Calculated properties

Within r2SCAN+rVV10, Dy-doped tetragonal (P42/nmc) Hf0.5Zr0.5O2 with Dy on 6.25% of cation sites and compensating vacancies on 1.56% of O sites (fully relaxed, single Hf15Zr15Dy2O63 SQS) is found to have a mean Bader net atomic charge on dysprosium of 2.22 e, a mean Bader net atomic charge on hafnium of 2.73 e, a mean Bader net atomic charge on zirconium of 2.70 e and a mean Bader net atomic charge on oxygen of -1.36 e.
monoclinic (P21/c) ZrO2 with Dy on 6.25% of the cation sites and compensating vacancies on 1.56% of the O sites (stress-free, one quasi-random Zr30Dy2O63 cell) was studied in r2SCAN+rVV10, where its mean Bader net atomic charge on dysprosium equals 2.20 e, its mean Bader net atomic charge on zirconium equals 2.68 e and its mean Bader net atomic charge on oxygen equals -1.34 e.
antipolar orthorhombic Pbca ZrO2 with a dysprosium cation fraction of 18.8% and a compensating oxygen-vacancy concentration of 4.69% of O sites (fully relaxed, single Zr26Dy6O61 SQS) was studied in r2SCAN+rVV10 (remark: the antipolar phase is strongly distorted; a more distorted form of the stress-free antipolar phase is lower), where its mean Bader net atomic charge on dysprosium equals 2.20 e, its mean Bader net atomic charge on zirconium equals 2.68 e and its mean Bader net atomic charge on oxygen equals -1.36 e.